harmonic transition-state theory on optB88-vdW//rev-vdW-DF2 gives the reaction MoO2(C2H5)F* + H* → MoO2F* + C2H6* on the Mo(110) surface (remark: the same calculation in rev-vdW-DF2 missed its lab check on barriers; the saddle is only one stage's, and another may be higher; DFT didn't follow the whole path) a log10 of the forward rate constant in s⁻¹ (200 °C, per site at unit coverages) of 5.4, a log10 of the forward rate constant in s⁻¹ (300 °C, per site at unit coverages) of 6.9, a log10 of the forward rate constant in s⁻¹ (400 °C, per site at unit coverages) of 7.9 and a log10 of the backward rate constant in s⁻¹ (300 °C, per site at unit coverages) of 7.0.
harmonic transition-state theory on r2SCAN+rVV10//rev-vdW-DF2 predicts that the reaction of adsorbed Mo(NH2)I with adsorbed H to produce adsorbed Mo(NH2) and HI on the Mo/N-terminated (001) surface of β-Mo2N (remark: the same calculation in rev-vdW-DF2 missed its lab check on barriers; the program warned about an electronic state; a much lower path may exist; no saddle, and the path may rise further) has a log10 of the forward rate constant in s⁻¹ (200 °C, per site at unit coverages) of -24.2, a log10 of the forward rate constant in s⁻¹ (300 °C, per site at unit coverages) of -17.8, a log10 of the forward rate constant in s⁻¹ (400 °C, per site at unit coverages) of -13.4 and a log10 of the backward rate constant in s⁻¹ (300 °C, per site at unit coverages) of 4.7.
harmonic transition-state theory on rev-vdW-DF2 predicts that SiHOC(CH3)(CHC(CH3)(O))(ads) → SiOC(CH3)(CHC(CH3)(O))(ads) + H(ads) on Ru(10-15) (remark: this method missed its lab check on barriers; a bond is so stretched that an adsorbate may be little more than its pieces) has a log10 of the forward rate constant in s⁻¹ (200 °C) of 11.2, a log10 of the forward rate constant in s⁻¹ (300 °C) of 11.5 and a log10 of the forward rate constant in s⁻¹ (400 °C) of 11.7.
harmonic transition-state theory on rev-vdW-DF2 gives CCHNHC* dissociation to CCHNC* + H* at the (111) surface of nickel (remark: this method missed its lab check on barriers) a log10 of the forward rate constant in s⁻¹ (200 °C) of -0.5, a log10 of the forward rate constant in s⁻¹ (300 °C) of 1.9, a log10 of the forward rate constant in s⁻¹ (400 °C) of 3.6 and a log10 of the backward rate constant in s⁻¹ (300 °C, per site at unit coverages) of 1.1.
harmonic transition-state theory on RPBE//rev-vdW-DF2 predicts that the splitting of surface-bound SiH3Cl into adsorbed SiH2Cl and one hydrogen adatom on the silicon-terminated (112) face of tetragonal MoSi2 precovered with 14.5 fluorine atoms per square nanometer (1.24 nm² cell) (remark: the surface itself rearranges; the layer has a lower arrangement that the search missed; the layer rearranges into a higher form than its reference, and a lower one may exist; may include a further rebuilding of the surface; the reactant is unbound in this method, so this means little) has a log10 of the forward rate constant in s⁻¹ (200 °C) of -6.8, a log10 of the forward rate constant in s⁻¹ (300 °C) of -3.5 and a log10 of the forward rate constant in s⁻¹ (400 °C) of -1.1.
harmonic transition-state theory on RPBE//rev-vdW-DF2 predicts that *CHNH2 → *CNH2 + *H on NiSi2(111) (Si-terminated) has a log10 of the forward rate constant in s⁻¹ (200 °C) of -2.6, a log10 of the forward rate constant in s⁻¹ (300 °C) of 0.1, a log10 of the forward rate constant in s⁻¹ (400 °C) of 2.0 and a log10 of the backward rate constant in s⁻¹ (300 °C, per site at unit coverages) of 5.7.
harmonic transition-state theory on rev-vdW-DF2 gives the reaction Hacac* → acac* + H* on Al-terminated RuAl(100) (Hacac: acetylacetone (enol), acac: acetylacetonate) (remark: this method missed its lab check on barriers) a log10 of the forward rate constant in s⁻¹ (200 °C) of 2.1, a log10 of the forward rate constant in s⁻¹ (300 °C) of 4.0, a log10 of the forward rate constant in s⁻¹ (400 °C) of 5.4, a log10 of the backward rate constant in s⁻¹ (300 °C, per site at unit coverages) of 2.0 and a log10 of the reaction probability per collision from the gas (300 °C) of 0.0.
harmonic transition-state theory on rev-vdW-DF2 gives N(CH3)2* → CH3NCH2* + H* on Si-terminated C54-TiSi2(111) (8.8 preadsorbed Si/nm²) (1.36 nm² cell) (remark: this method missed its lab check on clean surfaces' barriers) a log10 of the forward rate constant in s⁻¹ (200 °C) of -1.5, a log10 of the forward rate constant in s⁻¹ (300 °C) of 0.9, a log10 of the forward rate constant in s⁻¹ (400 °C) of 2.6 and a log10 of the backward rate constant in s⁻¹ (300 °C, per site at unit coverages) of 5.1.
harmonic transition-state theory on r2SCAN+rVV10//rev-vdW-DF2 predicts that *SiF4 → *SiF3 + *F on NbSi2(10-12) (Si-terminated) (remark: the same calculation in rev-vdW-DF2 missed its lab check on barriers) has a log10 of the forward rate constant in s⁻¹ (200 °C) of 4.7, a log10 of the forward rate constant in s⁻¹ (300 °C) of 5.9, a log10 of the forward rate constant in s⁻¹ (400 °C) of 6.7, a log10 of the backward rate constant in s⁻¹ (300 °C, per site at unit coverages) of 3.9 and a log10 of the reaction probability per collision from the gas (300 °C) of -6.9.
harmonic transition-state theory on optB88-vdW//rev-vdW-DF2 predicts that the reaction cyclo[C(CH)CHCHCHCH]* + O* → cyclo[C(C)CHCHCHCH]* + OH* on Ir(211) (remark: the same calculation in rev-vdW-DF2 missed its lab check on barriers) has a log10 of the forward rate constant in s⁻¹ (200 °C, per site at unit coverages) of -1.1, a log10 of the forward rate constant in s⁻¹ (300 °C, per site at unit coverages) of 1.5, a log10 of the forward rate constant in s⁻¹ (400 °C, per site at unit coverages) of 3.3 and a log10 of the backward rate constant in s⁻¹ (300 °C, per site at unit coverages) of -0.1.
harmonic transition-state theory on optB88-vdW//rev-vdW-DF2 gives the reaction Rh(CH2CHCH2)(CO)2* → Rh(CO)2* + CH2CHCH2* on Rh(111) (remark: the same calculation in rev-vdW-DF2 missed its lab check on barriers; DFT didn't follow the whole path) a log10 of the forward rate constant in s⁻¹ (200 °C) of 6.8, a log10 of the forward rate constant in s⁻¹ (300 °C) of 7.8, a log10 of the forward rate constant in s⁻¹ (400 °C) of 8.4, a log10 of the backward rate constant in s⁻¹ (300 °C, per site at unit coverages) of 7.1 and a log10 of the reaction probability per collision from the gas (300 °C) of 0.0.
harmonic transition-state theory on optB88-vdW//rev-vdW-DF2 gives CH2CHCHCHCCH* → CHCHCHCHCCH* + H* on the Al-terminated θ-CuAl2(001) surface (remark: the same calculation in rev-vdW-DF2 missed its lab check on barriers) a log10 of the forward rate constant in s⁻¹ (200 °C) of 0.8, a log10 of the forward rate constant in s⁻¹ (300 °C) of 2.9, a log10 of the forward rate constant in s⁻¹ (400 °C) of 4.5, a log10 of the backward rate constant in s⁻¹ (300 °C, per site at unit coverages) of 0.5 and a log10 of the reaction probability per collision from the gas (300 °C) of 0.0.